First-principles data

With ωB97M-V//ωB97X-D3(BJ), we obtain for Cl⁻ formation from gaseous GaCl(OH2) by electron-induced ion-pair dissociation, leaving Ga(OH2)⁺ (remark: not checked against measurements) a thermodynamic threshold (T = 0 K) of 6.35 eV.